Calculated properties

## AuCu₃Sn₄ (space group Pmma)
r2SCAN+rVV10 results
remark: doubtful: it includes the strain energy of another functional's geometry
formation energy per atom: 0.0 eV per atom

## Zr2NbN3 (space group Immm)
MACE-MPA-0 (machine-learned potential) results
formation energy per atom: -1.5 eV per atom

## CoCu (space group P6̄m2)
DFT-r2SCAN results
formation energy per atom: 0.1 eV per atom

## Ta2W3CN4 (space group Amm2)
DFT-r2SCAN results
remark: doubtful: it includes the strain energy of another functional's geometry
formation energy per atom: -0.6 eV per atom

## Zn₅S₃SeTe (space group C222₁)
PET-OMAD-S (machine-learned potential) results
formation energy per atom: -0.7 eV per atom

## LuBiAl₂O₆ (space group R3)
DFT-PBEsol results
remark: doubtful: it includes the strain energy of another functional's geometry
formation energy per atom: -2.7 eV per atom

## TaW₂SnS₈ (space group Pmm2)
rev-vdW-DF2 results
remark: doubtful: it includes the strain energy of another functional's geometry
formation energy per atom: -0.7 eV per atom

## wurtzite GaAs (space group P6₃mc)
DFT-PBE results
formation energy per atom: -0.3 eV per atom
lab value: GaAs (F-43m): formation enthalpy -17 kcal/mol (298 K)

## ZnGa₂SiO₆ (space group P4/mmm)
DFT-PBE results
remark: doubtful: it includes the strain energy of another functional's geometry
formation energy per atom: -1.0 eV per atom

## TiPtS₂Se₂ (space group C2/m)
r2SCAN+rVV10 results
remark: doubtful: it includes the strain energy of another functional's geometry
formation energy per atom: -0.9 eV per atom

## BaSc₂HfO₆ (space group P4/mmm)
DFT-PBEsol results
formation energy per atom: -3.0 eV per atom

## Y₂TiAlO₆ (space group P4/mmm)
DFT-PBE results
formation energy per atom: -3.1 eV per atom